Simulation summary

crystal; symmetry; case; experiment; functional; remark; specific surface energy [J/m^2]
ordered Mg0.25Zn0.75O (010) surface; No. 38; 11.9 Å thin film; -; SevenNet-0 (machine-learned potential); -; 2.41
Ga2AuBi3; P6/mmm; (11-20) surface, 5.4 Å film; -; PBE+D3(BJ); doubtful: it includes the strain energy of another functional's geometry; 0.53
InSb; Pa-3; (001) surface, 11.9 Å film; -; r2SCAN meta-GGA; -; 0.36
CoPdSi2; P21; (100) surface, 4.6 Å film; -; MACE-MPA-0 (machine-learned potential); -; 1.04
B2 CoFe (110) surface; No. 221; 5.9 Å thin film; -; DFT (PBE); doubtful: it includes the strain energy of another functional's geometry; 2.29
InSc2BN4 (010) surface; No. 8; 6.9 Å thin film; -; DFT (PBE); doubtful: it includes the strain energy of another functional's geometry; 0.49
SnPb2SiCGe3; Amm2; (010) surface, 8.3 Å film; -; DFT (PBEsol); -; 0.76
SiO2; I41/amd; (100) surface, 3.5 Å film; SiO2 (amorphous, fused silica): mean surface energy 0.3 J/m² (approximate, solid-vapour); PBE+D3; doubtful: it includes the strain energy of another functional's geometry; 1.06
In5NAs4 (11-20) surface; No. 160; 4.2 Å thin film; -; DFT (PBE); -; 0.26
ZrSiC2 (10-10) surface; No. 186; 11.7 Å thin film; -; DFT (PBE); doubtful: the cells may differ in a second way, such as a distortion that only some of them made, so their differences needn't come from the stated change; 1.30
Cd2SnO4; Pbam; (010) surface, 14.9 Å film; -; PET-OMAD-S (machine-learned potential); -; 0.93
CdSnPAs (11-20) surface; No. 160; 8.5 Å thin film; -; optB88-vdW; -; 0.51